DFT results

r2SCAN+rVV10 run on Nb2Te (P4/nmm) finished: formation energy = -0.3 eV/atom